orthorhombic Mo2C in Pbcn, #60, interstitial oxygen atom (O_{i}), most stable site, O next to 4 Mo, host C displaced off the lattice sites | r2SCAN | minimum O-Mo distance: 1.92 Å | separation between O and the nearest non-vacant Mo site of the ideal lattice: 1.72 Å | d(O–nearest vacant C site): 1.9 Å